Computed values

- H loss from CH3NH* to give CH2NH* and H* on the Si-terminated (210) facet of HfSi (axis convention b < c < a): optB88-vdW//rev-vdW-DF2 (remark: not checked against measurements) energy of reaction with all species adsorbed separately 0.17 eV
- amorphous In-Ga oxide (In:Ga = 1:5), Ga atom (bonded to 4 O at 1.81 to 1.86 Å) (the lower in coupling of 2 such), defect-free, quenched sample 8: HSE06 on r²SCAN geometries (remark: such values missed their lab check; a learned potential made the glass) ⁷¹Ga NMR quadrupolar coupling parameter C_Q 16.9 MHz
- tantalum nitride (TaN) (P-6m2), chromium hopping between interstitial positions: r²SCAN net Bader charge of the Cr atom in the transition state 0.52 e, magnetic moment of Cr at the transition state 0.6 μB, relaxation volume at the saddle point 19.5 Å3, nearest chromium-nitrogen distance at the transition state 1.69 Å, nearest chromium-tantalum distance at the transition state 2.11 Å
- Si-doped Zn2SnO4 (P4122), 25% Si_Sn, 3.1×10²¹ cm⁻³, neutral dopants in a periodic supercell, undoped r2SCAN lattice parameters, without SOC: TASK on r²SCAN geometries (remark: not checked against measurements) VBM energy of the doped crystal relative to the pristine VBM, after alignment at the host cores 0.082 eV, unfolded spectral weight of the valence band maximum 93 %, Si character at the top of the valence band 0.1 %, CBM shift upon doping, with host-core alignment 0.133 eV, spectral weight retained by the conduction band edge 99 %, silicon character of the conduction band edge 2.3 %
- hexagonal gallium nitride, vacancy–sulfur complex (Va_Ga–S_N), spin state with total moment 1 μB for defect charge -1 and 0 μB for defect charge -2: HISS (remark: this method missed its lab check) charge-state transition level (−/2−) referenced to the VBM 2.34 eV, charge-state transition level (−/2−) under the CBM 1.72 eV
- Ta5N6 (P6_3/mcm), silver interstitial defect (Ag_i): r²SCAN Bader charge on Ag 0.58 e, magnetic moment on the Ag atom 0 μB, trace of the relaxation volume tensor 11.2 Å3, d_min(Ag-N) 2.28 Å
- germanium-I, substitutional technetium (Tc_Ge), spin state with total moment 1 μB for defect charge 0 and 0 μB for defect charge -1: r²SCAN (remark: one charge would lose its carrier to a band) generalised configuration coordinate offset ΔQ between the 0 and -1 charge states 0.98 amu^½ Å, maximum atomic displacement between charge states 0 and -1 0.04 Å
- GeO2/Ge(111) interface with a nearby oxygen vacancy, site in the amorphous GeO2 film, 1.4 Å off interface 1, CN = 2 (Ge): HSE06 (remark: one site in one model; one charge is only metastable; this method missed its lab check) Fermi energy relative to the Ge VBM at which charge states +2 and 0 are equally stable -0.83 eV, trap level depth Ec − Et for the +2/0 transition, relative to Ec of germanium 1.49 eV, thermodynamic charge-state transition energy (+2/0) measured from the valence band top of amorphous GeO2 2.51 eV, Ec − E(+2/0), amorphous GeO2 2.67 eV
- tantalum hemicarbide (Ta2C) (P-3m1), nitrogen interstitial defect (N_i), energetically preferred site, N with 6 Ta and 2 C neighbors, NH3 as the N source, H2 released: RPBE on rescaled r²SCAN geometries (remark: not checked against measurements) solution energy E_sol excluding zero-point energy 0.16 eV, solution energy including r2SCAN zero-point energy -0.24 eV
- pristine titanium (0001) substrate, F atom (bonded to 3 Ti of the surface; one of 2 alike) of reacted hexafluoroacetylacetone (enol) (split into C5HF4O2 (on Ti), 2 × F (on Ti) and H (on Ti)), surface coverage 0.84 nm⁻²: r²SCAN on r²SCAN+rVV10 geometries (remark: other products may be lower) Q_Bader of F (ground state) -0.81 e, atoms-in-molecules (AIM) charge on F with the core vacancy present and its charge counted -0.10 e, change in adsorbate Bader electron population from the ground state to the core-hole state (overestimates electron transfer) 0.34
- C-type yttrium oxide, oxygen self-interstitial (O_i), defect charge 0, C1 point symmetry: HSE06 at r²SCAN's lattice O–O bond length at the defect 1.445 Å
- m-zirconia, substitutional nitrogen on the oxygen site (N_O), 3-fold Zr-coordinated O site, mean distance 2.09 Å, total magnetic moment 0 μB for q = +5 and 1 μB for q = +4: r²SCAN (remark: it has rearranged away from the named sites; a lower electronic state was found; such barriers missed their lab check, and real ones can be far lower) Marcus activation energy for electron capture by the defect in charge state +5 1.81 eV
- beta-Ga2O3 (C2/m), In on Ga's site next to interstitial Ga, charge +3, on the Ga site with 4 O at 1.84 to 1.87 Å and the Ga site with 6 O at 1.94 to 2.07 Å, atom: O with 3 Ga at 1.90 to 2.06 Å and 1 In at 2.22 Å, 2.2 Å from the defect: PBEsol ΔSCF on r²SCAN geometries (remark: such values missed their lab check) oxygen 1s core-electron binding energy minus its value at the same site in the defect-free lattice 1.43 eV, O 1s binding energy minus its site-averaged value in the defect-free lattice 1.54 eV
- OH-terminated amorphous SiO2 (4.1 OH nm⁻²), band of the Si-O stretch of OH bonded to Si (the lower in wavenumber of 2 such; one mode per cell) at the reacting site after the step O-H* + O-MoOCl3* → (O)2MoOCl2* + HCl (earlier: MoOCl4 binds at O-H and loses Cl as HCl), cell area 1.5 nm²: GGA-PBEsol (remark: such values missed their lab check in r2SCAN+rVV10; one small patch, and a learned potential made the glass; another conformer than in r2SCAN+rVV10; the product may have lower forms) wave number (harmonic) 905 cm^-1
- gaseous SbMe(NiPr2), name: (diisopropylamido)(methyl)antimony: ωB97M-V//ωB97X-D3(BJ) (remark: not checked against measurements) IE_ad 6.20 eV
- reaction SiHCl3* → SiCl3* + H* on Ni-terminated δ-Ni2Si(100) (axes b < a < c) precovered with 13.4 Si per nm², surface cell area 1.05 nm²: RPBE//rev-vdW-DF2 (remark: the surface itself rearranges; the reactant is unbound in this method, so this means little) barrier height from the adsorbed reactant to the transition state 0.57 eV
- gallium phosphide (GaP) (F-43m), phosphorus recoil atom, single 15.7 eV recoil event in a 144-atom cell at 0 K, 4-fold Ga coordination, launched ~3° from [110] and 33° from the vector to a bonded neighbour, initial line of flight passing 0.2 Å from the P atom 3.9 Å ahead: PBEsol on r²SCAN geometries (remark: not checked against measurements) stored defect energy after relaxation 3.74 eV
- the gas-phase protolysis W(OH)3Cl2 + H2O → W(OH)4Cl + HCl: ωB97X-D3(BJ) ΔS_rxn at 298 K and 1 bar -9.3 J/(mol K), zero-point energy correction to the reaction enthalpy -4.4 kJ/mol
- bare Co(0001), reaction SiH4 → SiH3* + H* (dissociative adsorption), 0.84 nm² cell: r²SCAN+rVV10 (remark: this method missed its lab check on barriers; no saddle was found; the barrier from the intact adsorbed state is unknown) barrier height with respect to the start of the path 0.00 eV
- unsupported (001) nanosheet comprising 6 cationic layers of m-ZrO2 (P21/c), 2x1 cell, bare film, Y-doped at 1 Zr sites with 1 interstitial H, cell area 54 Å², dopants in the 2nd cation layer: r²SCAN+rVV10 (remark: not checked against measurements) mean doping-induced bond-vector change in cation layer 1 from the dopant-side face 0.17 Å, mean doping-induced bond-vector change in cation layer 2 from the dopant-side face 0.16 Å, mean doping-induced bond-vector change in cation layer 3 from the dopant-side face 0.09 Å, mean doping-induced bond-vector change in cation layer 4 from the dopant-side face 0.03 Å, mean doping-induced bond-vector change in cation layer 5 from the dopant-side face 0.02 Å, mean doping-induced bond-vector change in cation layer 6 from the dopant-side face 0.01 Å
- Mg-substituted polar orthorhombic Hf0.5Zr0.5O2 with Mg on 6.25% of cation sites and 3.12% of the O sites vacant to compensate it, (111) layer under equibiaxial strain of +2%, one Hf15Zr15Mg2O62 special quasi-random cell, domain-wall-free polarization reversal through the tetragonal phase: HSE06 on r²SCAN+rVV10 geometries (remark: not checked against measurements; the tetragonal structure is distorted) switching barrier Eb 19.0 meV per formula unit
- P substituting for Al at the Σ5 (310)[001] symmetric tilt grain boundary in θ-CuAl2, solute coverage of 1.1 nm⁻²: r²SCAN (remark: may include another fault beside the boundary) minimum P–Al separation 2.41 Å, Q_Bader of solute P -2.08 e, dilation normal to the GB plane relative to the clean GB 0.01 Å
- MgZn3Se4 (P-43m), Si on Se's site, an ordered alloy: r²SCAN with HSE06 band edges (remark: a charge may not be stable; the host's gap may be too narrow) charge-state transition level (2+/+) referenced to the VBM 0.70 eV, charge-state transition level (2+/+) under the CBM 1.94 eV, charge-state transition level (+/0) referenced to the VBM 0.78 eV, charge-state transition level (+/0) under the CBM 1.86 eV, charge-state transition level (−/2−) referenced to the VBM 2.54 eV, charge-state transition level (−/2−) under the CBM 0.10 eV
- L1₂ Al3Sc Σ11 (113)[1-10] symmetric tilt grain boundary with Co replacing Al, solute coverage of 0.9 nm⁻²: GGA-PBEsol (remark: not checked against measurements; the solute's site lies off the boundary plane) E_seg (best site, relative to the matching site in bulk Al3Sc, negative if bound) 0.19 eV
- amorphous In-Zn mixed oxide with a molar In-to-Zn ratio of 1:1, O atom (bonded to 3 In and 1 Zn; 3.05 Å from the defect) at an O vacancy holding one H (charge +1; as H on metal; the missing O was bonded to 3 In; nearest metals In at 1.9 Å, In at 2.3 Å, In at 2.6 Å, Zn at 3.3 Å and Zn at 3.3 Å): LAK on r²SCAN geometries (remark: such values missed their lab check; a learned potential made the glass; includes a lasting rearrangement of the glass) nuclear quadrupole coupling constant C_Q of ¹⁷O -2.30 MHz
- CuCl(110), reaction Cu* + Cl* + PMe3(g) → Cu vacancy + CuCl(PMe3)(g) at a top Cu atom (originally bonded to 3 Cl), 1.60 nm² cell: ωB97M-V//r²SCAN+rVV10 (remark: not checked against measurements; the whole slab distorted, so it may not be the real surface) energy of the overall reaction per atom removed 0.52 eV
- Ni3Si (Pm-3m), added Zn atom, having taken the site of one Ni, which it pushed off: r²SCAN Bader charge on Zn 0.38 e, magnetic moment on the Zn atom 0.01 μB, trace of the relaxation volume tensor 21.7 Å3, d_min(Zn-Ni) 2.47 Å, d_min(Zn-Si) 2.63 Å
- Si–O bond cleavage in Si(OSiH3)(OH)2-OH (a cluster model of SiO2) by H3PO4 together with H3O⁺ in aqueous solution, 3 extra explicit H2O, [preassociated etchant] = 1 M, associative mechanism: ωB97M-V/C-PCM//B3LYP-D4 (remark: this method missed its lab check) Gibbs free energy barrier at 25 °C (largest rise from the reactants or any preceding minimum) 73.2 kJ/mol, log10 of the reaction rate per bond in 1/s from the Eyring equation at 25 °C with the preassociated etchant complex at 1 M 0.0
- the reaction Ir(CH3C(O)CHC(CH2)O)(acac)2* → Ir(acac)2* + CH3C(O)CHC(CH2)O* on Ir(100), acac: acetylacetonate: harmonic transition-state theory on RPBE//rev-vdW-DF2 (remark: the barrier may be too low, as DFT didn't follow the whole path) 200 °C forward rate constant, log10(k/s⁻¹) 13.0, 300 °C forward rate constant, log10(k/s⁻¹) 13.1, 400 °C forward rate constant, log10(k/s⁻¹) 13.1, log10 of the reverse reaction rate per site in s⁻¹ at unit coverages and 300 °C 1.0
- OH-functionalized Si(111) surface with one group bonded to each top-layer Si, loss peak (mostly the O-H stretch of OH bonded to Si) in the infrared difference spectrum (after less before, reacting groups only, field normal to the surface, 20 cm-1 line width) of the step O-H* + HfCl4 → O-HfCl3* + HCl, cell area 1.2 nm²: r²SCAN+rVV10 (remark: not checked against measurements; an idealized termination; the product may have lower forms) loss of infrared intensity per cell, expressed as that of a single line of equal height 90 km/mol
- ferroelectric orthorhombic hafnium oxide, substitutional scandium on the hafnium site (Sc_Hf), charge +1, spin 1, about C1 symmetry, nucleus: Hf with 7 O at 2.09 to 2.22 Å, 2.14 Å from the atom with the most spin: PBEsol on HSE06 geometries (remark: a lower, rearranged state exists; the electron may be partly the host's own) Voronoi atomic spin population ρ -0.011 electrons
- amorphous Ga-Zn mixed oxide with a molar Ga-to-Zn ratio of 1:2, Zn atom (bonded to 5 O; 3.76 Å from the defect) at an O vacancy holding one H (charge -1; as H on metal; the missing O was bonded to 1 Ga and 3 Zn; nearest metals Zn at 1.8 Å, Zn at 1.9 Å, Ga at 2.3 Å, Zn at 2.4 Å and Zn at 3.3 Å): r²SCAN (remark: not checked against measurements; a learned potential made the glass; metals trap two of the electrons, and in HSE06 such forms are almost never as stable as charge +1; includes a lasting rearrangement of the glass; without the cell's charged background, about 0.2 eV higher per unit of positive charge; with the core hole its sign may differ) Zn 1s BE shift (initial state only) vs. mean Zn BE of the defect-free film -0.32 eV, Zn 1s binding energy shift in the initial-state approximation, relative to the same atom without the defect 0.15 eV